DFT results

compound, symmetry, case, theory, remark, result
Re_Mo–H_ad complex in free-standing monolayer 2H-MoSe2, -, -, rev-vdW-DF2, the same atoms are lower as another defect; not checked against measurements, "formation energy when neutral (from hcp Re, H2 gas and bcc Mo) 2.78 eV"
interstitial N at the Σ5 (210)[001] symmetric tilt grain boundary in L12 Al3Sc, -, 2.68 solute atoms per nm², LAK + Landauer transport, the same calculation in r2SCAN missed its lab check on pure metals' clean boundaries; may not be converged, specific resistance added to the clean boundary's 0.23 fΩ m²; specific resistance 1.79 fΩ m²; mean electron reflection probability 50.8 %; Landauer conductance per area 0.2831 ×10¹⁵ S/m²
tetragonal germania, -, "vacancy on the germanium sublattice neighboring hydrogen at an interstitial site, minimum-energy configuration at every charge state", DD-r2SCAN, not checked against measurements, "relaxation volume (charge -3, Fermi level at the valence band top) 7.1 Å³; relaxation volume (charge -3, Fermi level at the conduction band bottom) -17.9 Å³; slope of the formation energy with tensile biaxial strain in the (001) plane (charge -3, Fermi level at the valence band top) -247 meV/%; slope of the formation energy with tensile strain under uniaxial stress along [100] (charge -3, Fermi level at the valence band top) -65 meV/%"
gaseous SnHMe3, -, name: hydridotrimethyltin, PBE0-D3(BJ)//ωB97X-D3(BJ), not checked against measurements, vertical ionization energy 9.65 eV; adiabatic ionization energy 8.75 eV
bare TiN(100) surface, -, "reaction [CH3O]* + Mo(PhEt)2 → [CH3O]Mo(PhEt)* + PhEt (Mo(PhEt)2 = bis(ethylbenzene)molybdenum) at a full inhibitor layer of trimethoxy(propyl)silane (bound by Si(nPr)(OMe)3 → SiC5H13O2* + CH3O*; 1.7 per nm²), lateral cell area 1.78 nm², under 10 Pa of gas", transition-state theory on r2SCAN+rVV10, not checked against measurements; no saddle was found; the products lie above the transition state; with estimated vibrations, "log10 of the net rate per site in s⁻¹, ignoring competing reactions (150 °C) -15.8; log10 of the net rate per site in s⁻¹, ignoring competing reactions (250 °C) -13.0; log10 of the net rate per site in s⁻¹, ignoring competing reactions (350 °C) -11.1"
surface reaction Ti(N(CH3)2)2Cl2(ads) + AlI2(ads) → Ti(N(CH3)2)2Cl(ads) + AlClI2(ads) on aluminum-terminated γ-TiAl(110), -, -, optB88-vdW//rev-vdW-DF2, the same calculation in rev-vdW-DF2 missed its lab check; a lower minimum lies just before the saddle, activation barrier from the separately adsorbed reactants 0.40 eV
pristine Mo(110), -, "reaction Ru(tmm)(CO)3 → C7H5O3Ru* + H* (by C-H scission; Ru(tmm)(CO)3 = tricarbonyl(trimethylenemethane)ruthenium) at a full inhibitor layer of butylphosphonic acid (bound by BuPO3H2 → PC4H10O3* + ½ H2; 5.9 per nm²), 1.54 nm² surface unit cell", rev-vdW-DF2//r2SCAN+rVV10, "not checked against measurements; from a constrained structure, not a true saddle", "transition-state energy (relative to the separated reactants) 10.16 eV; activation barrier (from the adsorbed state) 10.43 eV; shift of the transition-state energy by the inhibitor (inhibited less uninhibited surface, each at its best site) 14.77 eV"
N at the symmetric tilt GB in hcp Ru with boundary plane (11-24) and tilt axis [1-100], -, "interstitial dopant, areal concentration 1.55×10¹⁸ m⁻²", PBEsol + Landauer transport, the same calculation in r2SCAN missed its lab check on pure metals' clean boundaries; may not be converged, specific resistance added to the clean boundary's -0.091 fΩ m²; specific resistance 0.650 fΩ m²; mean electron reflection probability 53.3 %; Landauer conductance per area 0.8200 ×10¹⁵ S/m²
"methylated amorphous SiO2 (a model of SiOCH), with 2.8 Si-CH3 and 1.4 OH per nm²", -, "reaction [C2H3O2]* + RuCp2 → C5H5* + [C2H3O2]Ru(C5H5) (RuCp2 = bis(cyclopentadienyl)ruthenium) at a full inhibitor layer of acetic acid (bound by AcOH + OH* → C2H3O2* + H2O; 0.7 per nm²), 1.45 nm² cell, gas at 10 Pa", transition-state theory on r2SCAN+rVV10, "not checked against measurements; a higher saddle may lie on the way; from a constrained structure, not a true saddle; one patch of a glass that a learned potential made; the by-product is still bonded; the slab may have a lower form; with estimated vibrations", "log10 of the net rate per site in s⁻¹, ignoring competing reactions (150 °C) -36.6; log10 of the net rate per site in s⁻¹, ignoring competing reactions (250 °C) -29.7; log10 of the net rate per site in s⁻¹, ignoring competing reactions (350 °C) -25.0"
extra In atom in OSG (SiCOH) with a CH3:Si ratio of 1:3, -, "charge state +2, E_F at midgap, averaged over the lowest-energy site of each cell", r2SCAN+rVV10 on r2SCAN geometries, not checked against measurements; the glass is a bond-switching model, solution energy (against bulk In) 4.09 eV; solution energy (against a free In atom) 1.44 eV
beta-Si3N4, P63/m, "C on Si's site next to Ge on Si's site, charge 0, Cs symmetry", RPBE at r2SCAN's lattice, -, mean distance from C to 4 N neighbours (for the defect's C) 1.528 Å
gaseous [ZnF2]2, -, name: zinc difluoride dimer, binary-encounter-Bethe (BEB) theory on Hartree-Fock orbitals with an ωB97M-V threshold, not checked against measurements; its ionization threshold is unsure, total electron-impact ionization cross section at 200 eV 8.65 Å²; total electron-impact ionization cross section at 500 eV 6.24 Å²; total electron-impact ionization cross section at 1000 eV 4.18 Å²
amorphous HfO2 with 6.7 OH per nm², -, "surface Hf atom (bonded to 6 O, and to O of the adsorbate; 3.0 Å below the adsorbate-free surface's top heavy atom) beside the adsorbed product of the step O-H* + MoO2Cl2 → O-MoO2Cl* + HCl, coverage 0.84 per nm²", r2SCAN on r2SCAN+rVV10 geometries, "one small patch, and a learned potential made the glass; the product may have lower forms", "Bader charge of Hf (ground state) 2.68 e; Bader charge of Hf (with the core hole, counting its charge) 2.83 e"
SnF4(001) surface, -, "reaction Sn(hfac)4* → Sn vacancy + Sn(hfac)4(g) at a top Sn atom (originally bonded to 6 F), surface unit cell of 1.65 nm²", RPBE//r2SCAN+rVV10, not checked against measurements; a state may be metastable, desorption energy of the etch product -1.59 eV
amorphous-phase Ga2O3, -, "H atom (nearest O at 0.978 and 2.61 Å; its O has Ga at 1.89 Å (which has 4 O), Ga at 2.11 Å (5 O)) at interstitial H (charge 0; as a hydroxyl; nearest metals Ga at 2.4 Å, Ga at 2.6 Å, Ga at 2.6 Å, Ga at 3.2 Å and Ga at 3.2 Å)", LAK on r2SCAN geometries, not checked against measurements; a learned potential made the glass; this form is never the stable one in HSE06, isotropic ¹H hyperfine coupling -16.7 MHz; principal ¹H hyperfine value (smallest in size) 5.6 MHz; principal ¹H hyperfine value (middle in size) -22.6 MHz; principal ¹H hyperfine value (largest in size) -33.2 MHz
electron-attachment-induced fragmentation of vapor-phase WOBr3 into WOBr2⁻ and neutral Br, -, -, r2SCAN-D4//ωB97X-D3(BJ), not checked against measurements, thermochemical threshold energy at 0 K 1.50 eV
single Si atom adsorbed on the bare (001) surface of W2N in the tetragonal β-Mo2N structure, -, -, RPBE, "not checked against measurements; the surface is metastable, as it has a lower form", adsorption energy from the free atom (negative if bound) -5.332 eV
the gas-phase dissociative electron attachment e⁻ + SeO2Cl2 → SeO2Cl + Cl⁻, -, -, B2GP-PLYP-D3(BJ)//ωB97X-D3(BJ), not checked against measurements, thermochemical threshold energy at 0 K -1.57 eV
amorphous InGaZnO4 surface with OH at an areal density of 6.9 nm⁻², -, "surface Ga atom (bonded to 4 O, and to N of the adsorbate; 2.3 Å below the adsorbate-free surface's top heavy atom) beside intact adsorbed aniline, adsorbed at an areal density of 0.86/nm²", r2SCAN ΔSCF on r2SCAN+rVV10 geometries, "its lab check passed, but had no case like this; one small patch, and a learned potential made the glass; the surface is metastable, as it has a lower form; its calibration, in a metal, may not carry over", "core-level Ga 2p3/2 binding energy (from the vacuum level of the adsorbate-free surface, calibrated to one measured line) 1122.18 eV"
gas-phase bond fission of CCl2BrI yielding CClBrI + Cl, -, -, B2GP-PLYP-D3(BJ)//ωB97X-D3(BJ), not checked against measurements, bond dissociation energy at 0 K 2.81 eV
3C polytype of SiC (F-43m) with gallium substituting for 6.25% of the silicon at a dopant density of 3.0×10²¹ cm⁻³, -, "periodically repeated neutral dopants, lattice constants fixed at the undoped r2SCAN values", r2SCAN, not checked against measurements, change from spin-orbit coupling in the Fermi level's depth in the band (undoped host with as many holes in rigid bands) 0.005 eV
gaseous Rh(O)H, -, name: hydridooxorhodium, ωB97M-V//ωB97X-D3(BJ), not checked against measurements; a ground state's spin is unsure, adiabatic electron affinity 1.75 eV; anion vertical detachment energy 1.82 eV
gaseous IrCp(C2H4)2, -, name: (cyclopentadienyl)bis(ethylene)iridium, ωB97M-V//ωB97X-D3(BJ), not checked against measurements; the ion is at best metastable, adiabatic electron affinity -0.58 eV; anion vertical detachment energy 0.49 eV
gas-phase reaction WCl5 + Si(OCH3)(OSiH3)3 → W(OSi(OSiH3)3)Cl4 + CH3Cl, -, second reactant: a molecular model of a methoxy group; surface modeled: silica, ωB97X-D3(BJ), -, "transition-state entropy at 298 K and 1 bar (relative to the separated reactants, doublet path, step 2 of 2) -205.8 J/(mol K); zero-point contribution to the transition-state enthalpy (relative to the separated reactants, doublet path, step 2 of 2) -11.0 kJ/mol"